a learned potential, quasi-harmonic to first order, on a structure that the potential relaxed and DFT didn't run on La3Cu3Sb4 [I-43d] finished: coefficient of linear thermal expansion parallel to c at 300 K (machine learning force field) = 12.3 10⁻⁶/K
a learned potential, quasi-harmonic to first order, on a structure that the potential relaxed and DFT didn't run on PdScSn [P-62c, #190] finished: coefficient of linear thermal expansion parallel to c at 300 K (machine learning force field) = 6.4 10⁻⁶/K
a learned potential, quasi-harmonic to first order, on a structure that the potential relaxed and DFT didn't run on Na5Pt6Ge6 [Im-3m] finished: coefficient of linear thermal expansion parallel to c at 300 K (machine learning force field) = 16.2 10⁻⁶/K
a learned potential, quasi-harmonic to first order, on a structure that the potential relaxed and DFT didn't run on C2ReSc [P6_3/mmc, #194] finished: coefficient of linear thermal expansion parallel to c at 300 K (machine learning force field) = 4.7 10⁻⁶/K
a learned potential, quasi-harmonic to first order, on a structure that the potential relaxed and DFT didn't run on BSn3Zr5 [P6_3/mcm, #193] finished: coefficient of linear thermal expansion parallel to c at 300 K (machine learning force field) = 10.7 10⁻⁶/K
a learned potential, quasi-harmonic to first order, on a structure that the potential relaxed and DFT didn't run on Al3As2Ge5Si2 [P-4m2, #115] finished: coefficient of linear thermal expansion parallel to c at 300 K (machine learning force field) = 3.7 10⁻⁶/K
a learned potential, quasi-harmonic to first order, on a structure that the potential relaxed and DFT didn't run on AsNb3Te3 [P6_3/m, #176] finished: coefficient of linear thermal expansion parallel to c at 300 K (machine learning force field) = 13.5 10⁻⁶/K
a learned potential, quasi-harmonic to first order, on a structure that the potential relaxed and DFT didn't run on Bi5Ce3Ti [P6_3/mcm, #193] finished: coefficient of linear thermal expansion parallel to c at 300 K (machine learning force field) = 17.7 10⁻⁶/K
a learned potential, quasi-harmonic to first order, on a structure that the potential relaxed and DFT didn't run on PtReRh [Pnma, #62] finished: coefficient of linear thermal expansion parallel to c at 300 K (machine learning force field) = 5.9 10⁻⁶/K
a learned potential, quasi-harmonic to first order, on a structure that the potential relaxed and DFT didn't run on MoCu2Al4 [I4/mmm] finished: coefficient of linear thermal expansion parallel to c at 300 K (machine learning force field) = 10.8 10⁻⁶/K
a learned potential, quasi-harmonic to first order, on a structure that the potential relaxed and DFT didn't run on BSb3Zr5 [P6_3/mcm, #193] finished: coefficient of linear thermal expansion parallel to c at 300 K (machine learning force field) = 10.8 10⁻⁶/K
a learned potential, quasi-harmonic to first order, on a structure that the potential relaxed and DFT didn't run on GdNdO3 [P3m1, #156] finished: coefficient of linear thermal expansion parallel to c at 300 K (machine learning force field) = 15.2 10⁻⁶/K
a learned potential, quasi-harmonic to first order, on a structure that the potential relaxed and DFT didn't run on β-MnO2 [P4_2/mnm, #136] finished: coefficient of linear thermal expansion parallel to c at 300 K (machine learning force field) = 5.8 10⁻⁶/K [experiment: linear thermal expansion coefficient 6.93 10⁻⁶/K (β, along c, 298 to 773 K)]
a learned potential, quasi-harmonic to first order, on a structure that the potential relaxed and DFT didn't run on I2O15Zn8 [P-31m, #162] finished: coefficient of linear thermal expansion parallel to c at 300 K (machine learning force field) = 8.2 10⁻⁶/K
a learned potential, quasi-harmonic to first order, on a structure that the potential relaxed and DFT didn't run on Al2La5Ru3 [I2_13, #199] finished: coefficient of linear thermal expansion parallel to c at 300 K (machine learning force field) = 9.2 10⁻⁶/K
a learned potential, quasi-harmonic to first order, on a structure that the potential relaxed and DFT didn't run on Ge3Y4 [I-43d, #220] finished: coefficient of linear thermal expansion parallel to c at 300 K (machine learning force field) = 9.5 10⁻⁶/K
a learned potential, quasi-harmonic to first order, on a structure that the potential relaxed and DFT didn't run on ZrGe [Cmcm] finished: coefficient of linear thermal expansion parallel to c at 300 K (machine learning force field) = 10.5 10⁻⁶/K
a learned potential, quasi-harmonic to first order, on a structure that the potential relaxed and DFT didn't run on monticellite (CaMgO4Si) finished: coefficient of linear thermal expansion parallel to c at 300 K (machine learning force field) = 10.8 10⁻⁶/K [experiment: linear thermal expansion coefficient 10.8 10⁻⁶/K (monticellite)]
a learned potential, quasi-harmonic to first order, on a structure that the potential relaxed and DFT didn't run on Au3Bi2Sb2Y3 [I2_13, #199] finished: coefficient of linear thermal expansion parallel to c at 300 K (machine learning force field) = 11.8 10⁻⁶/K
a learned potential, quasi-harmonic to first order, on a structure that the potential relaxed and DFT didn't run on Al5B4Mo4Ni3 [Pmmm, #47] finished: coefficient of linear thermal expansion parallel to c at 300 K (machine learning force field) = 9.1 10⁻⁶/K
a learned potential, quasi-harmonic to first order, on a structure that the potential relaxed and DFT didn't run on Ag4Pd4Sb4Y3 [P-43m, #215] finished: coefficient of linear thermal expansion parallel to c at 300 K (machine learning force field) = 13.3 10⁻⁶/K
a learned potential, quasi-harmonic to first order, on a structure that the potential relaxed and DFT didn't run on As3Rh [Im-3, #204] finished: coefficient of linear thermal expansion parallel to c at 300 K (machine learning force field) = 5.9 10⁻⁶/K
a learned potential, quasi-harmonic to first order, on a structure that the potential relaxed and DFT didn't run on PSc3 [Pnma, #62] finished: coefficient of linear thermal expansion parallel to c at 300 K (machine learning force field) = 7.7 10⁻⁶/K
a learned potential, quasi-harmonic to first order, on a structure that the potential relaxed and DFT didn't run on Mo3Te2Br2 [R3] finished: coefficient of linear thermal expansion parallel to c at 300 K (machine learning force field) = 10.1 10⁻⁶/K